{"formula": "SiO₂/Si(110) stack", "case": "Si atom (bonded to 3 Si at 2.36 to 2.51 Å; 2.1 Å from the defect's centre; 4.4 Å into the Si from the interface) at a Si vacancy (charge 0; 4.8 Å into the Si from the interface) in a stack", "xc": "PBEsol ΔSCF on HSE06 geometries", "remark": "atoms' shifts narrowly missed their lab check; one small model of the interface; the frozen core made Si's shifts 12% too large in test molecules", "change in the same atom's Si 2p binding energy on introducing the defect [eV]": 0.12, "Si 2p core-level shift in the initial-state approximation, with respect to the same atom in the absence of the defect [eV]": 0.56, "final-state (screening) contribution to the Si 2p binding energy shift relative to the same atom in the defect-free structure [eV]": -0.44}